DFT results

## hydroxylated monoclinic HfO2(-111) surface (2.3 terminal OH/nm², 2.3 bridging OH/nm²), surface Hf atom (bonded to 6 O, and to F of the adsorbate; 1.6 Å below the adsorbate-free surface's top heavy atom; one of 2 alike) beside intact adsorbed MoF6, adsorption density 0.76 nm⁻²
PBEsol ΔSCF on r²SCAN+rVV10 geometries results
remark: its lab check passed, but had no case like this; partly dissociated, with a bond stretched by over 18%; its calibration, in a metal, may not carry over; less sure for a transition metal in a compound
BE(Hf 4f7/2) relative to E_vac of the surface prior to adsorption (single-line experimental calibration): 21.22 eV

## (101) face of alpha-cristobalite SiO2 carrying 4.9 hydroxyls per square nanometre as single silanols, Hf atom (in C3H7Cl2HfO; bonded to O and 2 Cl, and to 2 O of the surface) of the adsorbed product of the step O-HfCl3* + iPrOH → O-HfCl2(OiPr)* + HCl (earlier: HfCl4 binds at O-H and loses Cl as HCl), adsorption density 0.61 nm⁻²
r²SCAN ΔSCF on r²SCAN+rVV10 geometries results
remark: its lab check passed, but had no case like this; its calibration, in a metal, may not carry over; the product may have lower forms; less sure for a transition metal in a compound
BE(Hf 4f7/2) relative to E_vac of the surface prior to adsorption (single-line experimental calibration): 22.70 eV